According to BEEF-vdW, As_O (site 1 of 4) in monoclinic CuZnP₂O₇ [C2, monoclinic] (1 out of 28) (remark: doubtful: it includes the strain energy of another functional's geometry) has a substitution energy of 4.59 eV.
According to HSE06, a (110)-oriented tetragonal TiMo₂ surface [I4/mmm, tetragonal] (8.8 Å thin film) has a calculated band gap of 0.00 eV.
At the r²SCAN level, neutral Zn_Mg (next to 2 Ba, 9 Mg and 1 Zn) in triclinic BaMg₁₁Zn [P1̄, triclinic] (26-atom simulation cell, with respect to the elemental phases) shows a defect formation energy of -0.01 eV.
At the MACE-MPA-0 (machine-learned potential) level, orthorhombic Ti₃Co₄Ge₄ [Immm, orthorhombic] shows a volume of 13.8 Å³/atom.
At the r2SCAN+D3(BJ) level, neutral Va_S (site 1 of 6) in trigonal HfZrPtS₆ [P3m1, trigonal] (36-atom simulation cell, with respect to the elemental phases) shows a defect formation energy of 4.59 eV.
According to r2SCAN+D3(BJ), HfZr2S6 [P-31m] has an energy of formation of -1.88 eV/atom.
According to PBEsol, the (101) surface of Ti5RhSb2 [I4/mcm] (4.6 Å film) has a work function of 4.30 eV.
At the HSEsol level, tetragonal ordered Mg₀.₂Zn₀.₈Se [I4̄, tetragonal] shows a calculated smallest direct gap of 2.443 eV.